DFT (PBEsol) run on Au3Cu, (111) film, about 9 Å thick finished: vacuum work function = 5.13 eV
r2SCAN meta-GGA run on ordered Sn0.5Ge0.25Si0.25, film with its surfaces parallel to the (010) planes, ~8 Å thick, indexed on the ordered crystal's axes, outermost Ge replaced by As finished: vacuum work function = 4.38 eV
DFT-LDA run on MgCdZn2O4(010) slab (Amm2), 4.0 Å thick layer finished: vacuum work function = 5.96 eV
DFT (PBEsol) run on HfSi2, (110) film, about 11 Å thick, with Nb for the outermost Hf finished: vacuum work function = 3.82 eV
r2SCAN meta-GGA run on LiFeSSe(11-20) slab (P3m1), 3.5 Å thick layer (remark: doubtful) finished: vacuum work function = 4.89 eV
DFT (PBE) run on Co, film with its surfaces parallel to the (0001) planes, t ≈ 14 Å, outermost Co atoms replaced with Rh finished: vacuum work function = 5.21 eV
r2SCAN meta-GGA run on WS2, V substituting for W in a sheet, 1 in 12 finished: vacuum work function = 5.78 eV
DFT (PBEsol) run on HfTiN2 (P4/nmm), (100) surface, 6.3 Å film finished: vacuum work function = 3.05 eV
optB88-vdW run on 3R-Nb2CS2, isolated sheet, N = 3 layers (remark: doubtful) finished: vacuum work function = 5.87 eV
DFT (PBEsol) run on NiAl2 (Immm), (001) surface, 16.0 Å film finished: vacuum work function = 4.18 eV
DFT-LDA run on LiAg2Ge, film with its surfaces parallel to the (110) planes, t ≈ 9 Å, outermost Ag atoms replaced with In finished: vacuum work function = 3.92 eV
optB86b-vdW run on W, film with its surfaces parallel to the (111) planes, t ≈ 7 Å, outermost W atoms replaced with Au finished: vacuum work function = 5.05 eV
rev-vdW-DF2 run on ThSb, film with its surfaces parallel to the (001) planes, ≈13-Å-thick layer finished: vacuum work function = 3.80 eV
DFT-LDA run on Mo2N(10-11) slab (R-3m), 4.9 Å thick layer finished: vacuum work function = 4.45 eV; vs experimental value: Mo2N (phase not stated): work function 5.33 eV
WC run on ScVC2 (R-3m), (11-20) surface, 9.2 Å film finished: vacuum work function = 3.32 eV
DFT (PBEsol) run on ordered NiGe0.5Si0.5(010) slab (Pmc21), 5.6 Å thick layer finished: vacuum work function = 4.50 eV